| Formula | Symmetry | Method | Heat of formation [eV atom⁻¹] |
|---|---|---|---|
| MgMn2As2 | P42/nmc | DFT-r2SCAN | -0.56 |